Simulation summary

4H-carborundum, O_{i}-V_{Si}
functional: HSE06
remark: v_Si–O_i can rearrange into a lower defect; shallow levels aren't counted
highest stable charge: 1 e

indium monophosphide, Se_{P}-O_{P}
functional: HSE06
remark: shallow levels aren't counted
highest stable charge: 2 e

gallium mononitride, Mn_{Ga}-Be_{Ga}
functional: HSE06
remark: shallow levels aren't counted
highest stable charge: 1 e
lowest stable charge: -2 e

zinc monoxide, Sn_{Zn}-Ag_{Zn}
functional: HSE06
remark: shallow levels aren't counted
highest stable charge: 2 e
lowest stable charge: 1 e

HfZrO4 (Pc), Sc on Hf's site next to Sc on Hf's site, an ordered alloy
functional: HSE06
remark: the host may rearrange around Sc_Hf–Sc_Hf(+1); shallow levels aren't counted
highest stable charge: 1 e

quartz (silicon(IV) oxide) (P3_221), Ga_{Si}-C_{Si}
functional: HSE06
remark: the host may rearrange around C_Si–Ga_Si(+1); shallow levels aren't counted
highest stable charge: 1 e

cuprite (red copper oxide), Na_{Cu}-Mg_{Cu}
functional: HSE06
remark: shallow levels aren't counted
highest stable charge: 1 e

wurtzite BeO (P63mc), Li on Be's site
functional: HSE06
remark: shallow levels aren't counted
highest stable charge: 1 e
lowest stable charge: -1 e

aluminium nitride, Ge_{Al} defect
functional: HSE06
remark: shallow levels aren't counted
highest stable charge: 1 e
lowest stable charge: -1 e

elemental silicon, S_{Si}-C_{Si}
functional: HSE06
remark: shallow levels aren't counted
highest stable charge: 1 e
lowest stable charge: 0 e

hexagonal La2O3 (P-3m1), Hf on La's site next to a vacancy of La
functional: HSE06
remark: shallow levels aren't counted
highest stable charge: 1 e

rutile tin(IV) oxide (P4_2/mnm), In_{Sn}-Ga_{Sn}
functional: HSE06
remark: the host may rearrange around Ga_Sn–In_Sn(0); shallow levels aren't counted
highest stable charge: 0 e

gallium monoarsenide, In_{Ga}-Ga_{As}
functional: HSE06
remark: shallow levels aren't counted
highest stable charge: 1 e
lowest stable charge: -2 e

HfO2 (Pca21), Zr on Hf's site next to a vacancy of O
functional: HSE06
remark: shallow levels aren't counted
highest stable charge: 2 e
lowest stable charge: -2 e

monoclinic zirconium(IV) oxide, Ca_{Zr}-C_{O}
functional: HSE06
remark: shallow levels aren't counted
highest stable charge: 4 e
lowest stable charge: -4 e

alpha-quartz GeO2 (P3121), Hf on Ge's site next to Si on Ge's site
functional: HSE06
remark: shallow levels aren't counted
highest stable charge: 1 e
lowest stable charge: 0 e